Computed values

| formula | symmetry | functional | result |
|---|---|---|---|
| monoclinic Tl3Mn2PaSe6 (thallium manganese protactinium selenide) | C2/m, No. 12 | r2SCAN+rVV10 | magnetic moment 0.00 μB per atom |
| hexagonal intermetallic Nb2Cr3Ru | P6_3/mmc, No. 194 | r2SCAN | calculated band gap 0.00 eV |